Calculated properties

compound  symmetry  system  functional  remark  result  lab value
Al<sub>2</sub>Mg<sub>2</sub>CaSe<sub>6</sub>  P1  -  HSE06  -  highest zone-centre vibration of the computed cell 384.8 cm⁻¹  -
WMg<sub>2</sub>O<sub>5</sub>  Cmcm  -  LDA  -  calculated band gap 2.4 eV  -
AcK<sub>2</sub>SbS<sub>4</sub>  P2/m  -  DSH  -  calculated band gap 2.5 eV  -
B<sub>2</sub>PAs  P-4m2  under biaxial strain of -1.5% in the (100) plane  GFN1-xTB (tight binding)  without LO-TO splitting  top optical phonon 771 cm-1  -
PtPdTi<sub>6</sub>  Pm-3  -  PBEsol  -  density of states within about 0.2 eV of the Fermi level 1.271 states/eV per atom  -
ReHfSi  P-62m  -  PBEsol  -  phonon-limited resistivity at 300 K 45 μΩ cm  -
MgBa<sub>2</sub>SeO<sub>6</sub>  Fm-3m  -  HSE06  -  Poisson's ratio (Hill average) 0.251; longitudinal speed of sound in a polycrystal 6.081 km/s; transverse speed of sound in a polycrystal 3.506 km/s; elastic Debye temperature 499.0 K  -
W3SiGe5  C2  +5.4% shear strain between [001] and [010]  HISS+SOC  -  energy relative to the unstrained cell 16.39 meV/atom; shear stress 6.835 GPa  -
δ-tungsten mononitride  -  -  PBEsol  -  lattice constant a 2.845 Å; lattice constant c 2.882 Å; density 16.27 g/cm³; mean distance to the nearest neighbour 2.185 Å; shortest distance from W to another atom 2.185 Å  a = 2.893, c = 2.826 Å (simple hexagonal, 298 K), density = 15940 kg/m³ (hexagonal)
Ag2CdSiTe4  I-42m  on the lattice of Ag2ZnSiTe4  SevenNet-l3i5 (machine-learned potential)  without LO-TO splitting  top optical phonon 351 cm-1  -
Ag<sub>2</sub>SrBaPAs  Imm2  -  LDA  -  calculated band gap 0.0 eV  -
cadmium sulfide  R3m  under biaxial strain of +1.5% in the (0001) plane  MACE-MPA-0 (machine-learned potential)  -  energy relative to the unstrained cell 3.156 meV/atom; mean in-plane stress, positive in tension 1.267 GPa  -
Co<sub>4</sub>LuY<sub>3</sub>  Cm  pressure: 2.5 GPa  r2SCAN+SOC  -  density of states within about 0.2 eV of the Fermi level 0.886 states/eV per atom  -
Lu<sub>2</sub>Cl<sub>3</sub>I<sub>3</sub>  P-6  -  r²SCAN  doubtful  hole mass (harmonic mean over directions) 0.475 m_e  -
Al<sub>2</sub>PSb  Cm  -  r²SCAN  -  calculated band gap 1.1 eV  -
GaInAg<sub>2</sub>Te<sub>4</sub>  I-4  pressure: 8 GPa  rev-vdW-DF2  -  lowest optical phonon at the zone centre (negative if imaginary) -36.24 cm⁻¹  -
Ge<sub>5</sub>SSe<sub>2</sub>Te<sub>2</sub>  R3m  -  r²SCAN  doubtful: it relaxed to a cell whose proportions differ from the given one's by over 8%  volume 25 Å³/atom  -
In<sub>2</sub>La<sub>4</sub>Ca<sub>2</sub>SO  I4/mmm  -  r2SCAN+D3(BJ)-ATM  doubtful: the cell and its end members may not have kept one structure  energy of mixing from CaLa2InO and CaLa2InS in the P4/mmm structure -5.745 meV/atom  -
Zr4PdAg  Cmmm  -  optB88-vdW  -  density of states within about 0.2 eV of the Fermi level 0.534 states/eV per atom  -
TlZnAsSe  R3m  -  PET-OMat-S (machine-learned potential)  -  bulk modulus 44 GPa  -
CuHfSi<sub>2</sub>  P4/nmm  under biaxial strain of -1.2% in the (001) plane  r²SCAN  -  lowest optical phonon at the zone centre (negative if imaginary) 109.4 cm⁻¹  -
Mo2S3Se  Imm2  -  r²SCAN  -  density of states within about 0.4 eV of the Fermi level 0.515 states/eV per atom  -
Zr<sub>2</sub>BaNaO<sub>6</sub>  P4/mmm  -  r2SCAN+SOC  -  calculated band gap 0.0 eV  -
KAsS<sub>2</sub>  P-3m1  -  PET-OMAD-S+D3(BJ) (machine-learned potential)  -  elastic constant C44 32.90 GPa; Poisson's ratio (Hill average) 0.261; longitudinal speed of sound in a polycrystal 5.195 km/s; transverse speed of sound in a polycrystal 2.956 km/s; elastic Debye temperature 350.6 K  -
SrSiAs<sub>2</sub>  I-42d  -  HISS  -  hole mass (harmonic mean over directions) 0.301 m_e; shear modulus (Hill average) 18.87 GPa; Young's modulus (Hill average) 50.55 GPa; elastic constant C11 129.2 GPa; elastic constant C12 46.54 GPa; elastic constant C13 34.33 GPa  -
AgYCaSrSe<sub>4</sub>  P2/m  under biaxial strain of +0.8% in the (001) plane  r²SCAN  -  volume 27 Å³/atom  -
In<sub>2</sub>B<sub>3</sub>N<sub>5</sub>  I-4m2  -  r2SCAN+D4  doubtful  hole mass (harmonic mean over directions) 0.512 m_e  -
RbKAlF5  Pmmm  +1.5% shear strain between [010] and [100]  r²SCAN  -  calculated smallest direct gap 7.324 eV  -
Fe<sub>2</sub>MnTi<sub>3</sub>  P4/mmm  pressure: 8 GPa  PBEsol  -  volume 12 Å³/atom  -
GdGa3O6  R3  +1.2% uniaxial strain along [0001]  PBEsol+SOC  -  net moment 0.7 μB/atom  -
NiNbSi<sub>2</sub>  P4/nmm  -  PET-OMat-S (machine-learned potential)  -  shear modulus (Hill average) 93.73 GPa; Young's modulus (Hill average) 237.1 GPa; elastic constant C11 264.5 GPa; elastic constant C12 143.3 GPa; elastic constant C13 116.0 GPa; elastic constant C33 240.2 GPa  -
1T-ZrTe2  P-3m1  +3% uniaxial strain along [1-100]  LDA (VWN)  -  density of states within about 0.2 eV of the Fermi level 0.312 states/eV per atom; mean Fermi velocity 4.032 10⁵ m/s  -